Simulation summary

formula & symmetry & case & functional & remark & result \\
\hline
Ru4Al3B2 & P4/mmm & geometry optimized at the r²SCAN level & r²SCAN + SOC + Boltzmann transport with a constant relaxation time & the same calculation in r2SCAN missed its lab check on Hall coefficients for a constant mean free path; the mean Hall coefficient's sign depends on the scattering that is assumed; so anisotropic that a polycrystal's value can lie far from the mean & 295 K ordinary Hall coeff. (low field, B along a, − for electrons, + for holes) 2.46 ×10⁻¹⁰ m³/C; low-field ordinary RH (295 K, H ∥ c) 1.93 ×10⁻¹⁰ m³/C; ordinary RH at 295 K (low-field limit, directional average, negative if electron-like) 2.28 ×10⁻¹⁰ m³/C \\
Ba3Pt4Al4 & Cmcm & structure optimized with r2SCAN, axes chosen so that c > a > b & LAK + Boltzmann transport with a constant mean free path & the same calculation in r2SCAN missed its lab check & 295 K ordinary Hall coeff. (low field, B along a, − for electrons, + for holes) -4.55 ×10⁻¹⁰ m³/C; weak-field ordinary Hall coefficient at 295 K with the magnetic field along the b axis -7.40 ×10⁻¹⁰ m³/C; low-field ordinary RH (295 K, H ∥ c) 2.65 ×10⁻¹⁰ m³/C; ordinary RH at 295 K (low-field limit, directional average, negative if electron-like) -3.10 ×10⁻¹⁰ m³/C \\
BaHg & Pm-3m & geometry optimized at the r²SCAN level & r²SCAN + Boltzmann transport with a constant relaxation time & this method missed its lab check on Hall coefficients for a constant mean free path; the mean Hall coefficient's sign depends on the scattering that is assumed & ordinary Hall coefficient R0 in the weak-field limit at 295 K (negative for electron-like carriers) -0.568 ×10⁻¹⁰ m³/C \\
CaCu2Ge2 & I4/mmm & geometry optimized at the r²SCAN level & LAK + Boltzmann transport with a constant relaxation time & the same calculation in r2SCAN missed its lab check on Hall coefficients for a constant mean free path & 295 K ordinary Hall coeff. (low field, B along a, − for electrons, + for holes) 0.530 ×10⁻¹⁰ m³/C; low-field ordinary RH (295 K, H ∥ c) -0.455 ×10⁻¹⁰ m³/C; ordinary RH at 295 K (low-field limit, directional average, negative if electron-like) 0.202 ×10⁻¹⁰ m³/C \\
eta-TiNi3 & P6_3/mmc & geometry optimized at the r²SCAN level & HSE06 + Boltzmann transport with a constant mean free path & the same calculation in r2SCAN missed its lab check; a component's sign depends on the scattering that is assumed & 295 K ordinary Hall coeff. (low field, B along a, − for electrons, + for holes) -6.61 ×10⁻¹⁰ m³/C; low-field ordinary RH (295 K, H ∥ c) 19.5 ×10⁻¹⁰ m³/C; ordinary RH at 295 K (low-field limit, directional average, negative if electron-like) 2.10 ×10⁻¹⁰ m³/C \\
Pd13Ga5 & C2/m & r2SCAN-relaxed structure, b < c < a & LAK + Boltzmann transport with a constant relaxation time & the same calculation in r2SCAN missed its lab check on Hall coefficients for a constant mean free path & ordinary RH at 295 K (low-field limit, directional average, negative if electron-like) -1.35 ×10⁻¹⁰ m³/C \\
BaHg2Tl2 & P4_2/mnm & geometry optimized at the r²SCAN level & r²SCAN + Boltzmann transport with a constant mean free path & this method missed its lab check; the mean Hall coefficient's sign depends on the scattering that is assumed; the bands' parts of the mean Hall coefficient nearly cancel, so unequal scattering could change even its sign & 295 K ordinary Hall coeff. (low field, B along a, − for electrons, + for holes) -3.85 ×10⁻¹⁰ m³/C; low-field ordinary RH (295 K, H ∥ c) 8.73 ×10⁻¹⁰ m³/C; ordinary RH at 295 K (low-field limit, directional average, negative if electron-like) 0.343 ×10⁻¹⁰ m³/C \\
La4B4Cl5 & C2/m & r2SCAN-relaxed structure, b < c < a & LAK + Boltzmann transport with a constant mean free path & the same calculation in r2SCAN missed its lab check; may not be converged; so anisotropic that a polycrystal's value can lie far from the mean; numerically unsure, as it hardly conducts in one direction & ordinary RH at 295 K (low-field limit, directional average, negative if electron-like) 174 ×10⁻¹⁰ m³/C \\